Calculated properties

* GaS (R-3m), Ge substituting for Ga, under +2.4% of biaxial strain in the (0001) plane, 1 in 14: PET-OMAD-S+D3(BJ) (machine-learned potential) energy of substitution 1.21 eV